CsKNaH3 in P21/m | r2SCAN meta-GGA | Na–H nearest-neighbor distance 2.30 Å | K–H nearest-neighbor distance 2.80 Å | Cs–H nearest-neighbor distance 3.08 Å
TaFeB3 in Cmcm | r2SCAN meta-GGA | nearest-neighbour B–B distance 1.77 Å | Fe–B nearest-neighbor distance 2.07 Å | Ta–B nearest-neighbor distance 2.39 Å
Na2EuP4O12 in P4/nbm | r2SCAN meta-GGA | P–O nearest-neighbor distance 1.49 Å | Na–O nearest-neighbor distance 2.32 Å | Eu–O nearest-neighbor distance 2.57 Å
RbPBr3 in P-1 | r²SCAN+rVV10 | P–Br nearest-neighbor distance 2.24 Å | Rb–Br nearest-neighbor distance 3.34 Å
Sr3Ag4In4 in Immm | r2SCAN meta-GGA | Ag–In nearest-neighbor distance 2.76 Å | Sr–Ag nearest-neighbor distance 3.43 Å
Na2Zn(OH)4 in P21/c | r2SCAN meta-GGA | O–H nearest-neighbor distance 0.97 Å | Zn–O nearest-neighbor distance 1.93 Å | Na–O nearest-neighbor distance 2.27 Å
Mg2PdAu4Zn in P4/mmm | r2SCAN meta-GGA | Au–Zn nearest-neighbor distance 2.76 Å | Mg–Au nearest-neighbor distance 2.76 Å | Pd–Au nearest-neighbor distance 2.85 Å
Ag2HgOCl2 in Cmc21 | r2SCAN meta-GGA | Hg–O nearest-neighbor distance 2.02 Å | Ag–O nearest-neighbor distance 2.35 Å | Ag–Cl nearest-neighbor distance 2.47 Å
C12H15ClN4O7 in P-1 | r²SCAN+rVV10 | H–O nearest-neighbor distance 0.97 Å | H–N nearest-neighbor distance 1.02 Å | C–H nearest-neighbor distance 1.08 Å | C–O nearest-neighbor distance 1.21 Å | C–N nearest-neighbor distance 1.31 Å | nearest-neighbour C–C distance 1.39 Å
ordered Sr0.5Ca0.5Te2 in P4/nbm | r²SCAN+rVV10 | nearest-neighbour Te–Te distance 2.79 Å | Ca–Te nearest-neighbor distance 3.30 Å | Sr–Te nearest-neighbor distance 3.41 Å
Cs2Ag2VTe4 in C222 | r²SCAN+rVV10 | V–Te nearest-neighbor distance 2.60 Å | Ag–Te nearest-neighbor distance 2.78 Å | Cs–Te nearest-neighbor distance 3.81 Å
La5AuSi2 in I4/mcm | r2SCAN meta-GGA | nearest-neighbour Si–Si distance 2.50 Å | La–Si nearest-neighbor distance 3.17 Å | La–Au nearest-neighbor distance 3.31 Å